1L-MoS2 after adsorption of 11.5 Cl/nm², 1.40 nm² surface cell by r²SCAN+rVV10 (remark: a rebuilt layer, which a real surface needn't reach; from a provisional projection) => ⟨ICOHP⟩ of Cl–Mo bonds, added Cl bound to 1 Mo -4.26 eV, average covalent bond order ICOBI between Cl and Mo for newly added Cl bonded to 1 Mo 0.86
clean Mo(110) surface after uptake of 14.3 Cl atoms/nm², 0.84 nm² surface cell by r²SCAN+rVV10 (remark: a rebuilt layer, which a real surface needn't reach; from a provisional projection) => ⟨ICOHP⟩ of Cl–Mo bonds, added Cl bound to 3 Mo -2.17 eV, average covalent bond order ICOBI between Cl and Mo for newly added Cl bonded to 3 Mo 0.31